formula	system	functional	remark	result
bare W(110)	reaction [C5H4N]* + HfCp(NMe2)3 → NMe2* + [C5H4N]Hf(C5H5)(NMe2)2* (HfCp(NMe2)3 = (cyclopentadienyl)tris(dimethylamido)hafnium) at a full inhibitor layer of pyridine (bound by pyridine → C5H4N* + ½ H2; 4.7 per nm²), 1.48 nm² cell, gas at 10 Pa	transition-state theory on optB88-vdW//r²SCAN+rVV10	not checked against measurements; from a constrained structure, not a true saddle; the final products' energy is unknown; with estimated vibrations	log10 of the site-normalised net rate (s⁻¹) at 150 °C, parallel reactions not considered -72.9; log10 of the site-normalised net rate (s⁻¹) at 250 °C, parallel reactions not considered -60.4; log10 of the site-normalised net rate (s⁻¹) at 350 °C, parallel reactions not considered -51.8
clean TiN(100)	reaction nPrCOOH → C4H7O2* + H* (by O-H scission, with the H going to the surface's N; nPrCOOH = butanoic acid), cell footprint 1.16 nm², gas pressure set to 10 Pa	transition-state theory on rev-vdW-DF2//r²SCAN+rVV10	this method missed its lab check on sticking probabilities; the product can fall back, so it assumes a further step that takes 1 s; the saddle may be that of another motion	log10 of the site-normalised net rate (s⁻¹) at 150 °C, parallel reactions not considered 4.3; log10 of the site-normalised net rate (s⁻¹) at 250 °C, parallel reactions not considered 1.3; log10 of the site-normalised net rate (s⁻¹) at 350 °C, parallel reactions not considered -1.1; log10 of the site-normalised net rate (s⁻¹) at 450 °C, parallel reactions not considered -2.9